Computed values

pristine (100) facet of MgO, one impact of a neutral 15 eV Ar atom, perpendicular impact aimed 1.09 Å off a top O and 1.11 Å off a top Mg, slab held at 0 K, depths counted downward from the highest host atom, negative above it by r2SCAN molecular dynamics (remark: one trajectory, not a mean) => depth z of the projectile 74.7 fs into the simulation -0.97 Å, depth z of the projectile 104.7 fs into the simulation -1.61 Å, depth z of the projectile 122.7 fs into the simulation -2.24 Å, depth z of the projectile 136.8 fs into the simulation -2.83 Å, depth z of the projectile 151.4 fs into the simulation -3.48 Å, depth z of the projectile 166 fs into the simulation -4.12 Å
MoSi₂ (molybdenum disilicide) [I4/mmm, #139], Bi solute, chemical potentials bounded by the elemental phases or spontaneous vacancy formation, competing compounds not considered by RPBE on r2SCAN geometries (remark: the same calculation in r2SCAN missed its lab check; may not be converged with the cell's size; this route is in doubt) => activation energy for Si-vacancy-mediated diffusion at equilibrium under Mo-rich conditions, referenced to the most stable site 1.34 eV, equilibrium activation energy for diffusion by the Si vacancy mechanism, relative to its most stable site (Si-rich limit) 2.03 eV
an extra Rh atom in hydrogenated amorphous silicon carbonitride (SiCN:H) with 21% H, charge +3, Fermi level at mid-gap, mean over cells' lowest sites by r2SCAN+rVV10 on r2SCAN geometries (remark: not checked against measurements; the glass is a bond-switching model; the guest binds to a flaw of the glass in some cells) => solution energy referenced to bulk Rh 3.25 eV, formation energy with μ_Rh set to the energy of an isolated Rh atom -2.54 eV
Pb-doped Si₃Ge (P-4m2, 1.5×10²¹ cm⁻³, 12.5% of Ge sites substituted), long-range-ordered alloy, regularly spaced neutral dopants, constrained to the pristine r2SCAN cell, no SO coupling by DFT-r2SCAN (remark: not checked against measurements) => free-carrier-to-dopant ratio n_free/N_dop (carriers in host bands) 0.00
interstitial H in amorphous In-Ga-Sn oxide (In:Ga:Sn = 4:1:1), 155-atom sample no. 5 by DD-PBE0 (remark: a learned potential made the glass; not checked against measurements) => conduction band minimum minus the (+1/-1) transition level from the lowest formation energy over sites in each charge state (only the hydride included for -1) -1.13 eV, (+1/-1) charge transition level below the conduction band minimum, between the most stable site of each charge state -0.83 eV
amorphous HfO₂ with a surface fluorine density of 6.7 nm⁻², F atom (bonded to Hf of the surface) of reacted ClF3 (split into ClF2 (on Hf) and F (on Hf)), adsorbed at a surface density of 0.84 × 10¹⁴ per cm² by r2SCAN ΔSCF on r2SCAN+rVV10 geometries (remark: its lab check passed, but had no case like this; one small patch, and a learned potential made the glass; the surface is metastable, as it has a lower form; other products may be lower) => F 1s core-level binding energy (CLBE, from the surface's pre-adsorption vacuum level, aligned to one measured peak) 689.75 eV
capacitor at V = 0 (film: wurtzite Al₀.₈₆Sc₀.₁₄N (0001), both electrodes: VN (111) with V termination), 8 cation layers thick, ordered alloy with minority cations in zigzag chains, rock-salt VN strained to match the film, abrupt interfaces, single domain by r2SCAN+rVV10 (remark: not checked against measurements) => internal electric field along the film normal (positive along the polarization) 5.5 MV/cm
cyclo[CH2CH2CH2CHCH] adsorbed on Mo/N-terminated β-Mo2N(001) by rev-vdW-DF2 (remark: this method missed its lab check) => surface binding energy of the adsorbate, Eb (negative if bound) -1.66 eV, formation energy ΔEf with respect to gaseous CH₄ and H₂ 3.15 eV
atomic I adsorbed on Al-terminated RuAl(100) precovered with 5.6 I per nm², slab area 1.07 × 10⁻¹⁴ cm² per cell by rev-vdW-DF2 (remark: this method missed its lab check on clean surfaces) => surface binding energy of the adsorbate, Eb (negative if bound) -2.43 eV, shift in adsorption energy vs. the clean surface (positive if weaker) 0.69 eV
EtSH adsorbed on bare monoclinic ZrO2(001), coverage 0.93 per nm², reacted: split into C2H5S (on Zr) and H (on O), 1 S-H bond opened by HSE06-D3//r2SCAN+rVV10 (remark: not checked against measurements; the surface is metastable, as it has a lower form; other products may be lower) => energy change on reactive adsorption of the gas-phase molecule (negative if exothermic) -2.21 eV
gaseous MoCp2Br2, name: dibromobis(cyclopentadienyl)molybdenum by binary-encounter-Bethe (BEB) theory on G0W0 levels//ωB97X-D3(BJ) (remark: not checked against measurements) => electron-impact ionization rate constant (Maxwellian EEDF, Te = 2 eV) 2.9e-15 m³/s, electron-impact ionization rate constant (Maxwellian EEDF, Te = 3 eV) 1.6e-14 m³/s, electron-impact ionization rate constant (Maxwellian EEDF, Te = 5 eV) 8e-14 m³/s, electron-impact ionization rate constant (Maxwellian EEDF, Te = 10 eV) 3.4e-13 m³/s
solid Cu(tmeda)(C6F12O3) (C6F12O3 has SMILES [O-]C(OC([O-])(C(F)(F)F)C(F)(F)F)(C(F)(F)F)C(F)(F)F), molecules packed in space group P1, Z(primitive) = 2 by PBE0-D4//rev-vdW-DF2 (remark: the same calculation in rev-vdW-DF2 missed its lab check on differences between like compounds) => energy of sublimation in the static-lattice approximation 128.0 kJ/mol, Δ_subH at 298 K (approximated by static Δ_subE − 2RT) 123.0 kJ/mol, static sublimation energy (D4 dispersion term only) 93.8 kJ/mol
GaP (gallium phosphide), Sn(P), charge +1, spin 1, about C3v symmetry, nucleus: Ga with 4 P at 2.35 to 2.38 Å, 5.98 Å from the atom with the most spin, mean of 6 alike by DD-PBE0 on HSE06 geometries (remark: the ground state is unsure; the isotropic part lacks core polarization) => Fermi contact term for ⁶⁹Ga 4.20 MHz, dipolar hyperfine coupling T(⁶⁹Ga) (A∥ = A_iso + 2T) 3.23 MHz
amorphous multicomponent oxide with In, Ga and Zn cations in a mole ratio of 3:2:1, Ga atom (bonded to 4 O at 1.81 to 1.88 Å) (the lower in coupling of 2 such), defect-free quenched configuration #4 by HSE06 on r2SCAN geometries (remark: such values missed their lab check; a learned potential made the glass) => ⁷¹Ga NMR quadrupolar coupling parameter C_Q -12.0 MHz
MoP (molybdenum phosphide) [P6̄m2, #187], Bᵢ, energetically preferred site, surrounded by 3 P and 6 Mo, B chemical potential from rhombohedral α-B by RPBE on rescaled r2SCAN geometries (remark: not checked against measurements) => E_sol (no ZPE) 2.36 eV
a shorted capacitor of polar (Pca21) Hf0.5Zr0.5O2 (111) between Ir(111) electrodes, 6 cation planes thick, ordered alloy, fcc Ir strained to fit the film, abrupt single-domain model, polarization counted from cubic fluorite, with 1 O added for each outermost cation at its top interface, polarized toward the top interface by LDA on r2SCAN+rVV10 geometries (remark: not checked against measurements) => n-type Schottky barrier shift at the top interface with respect to the stoichiometric case 0.77 eV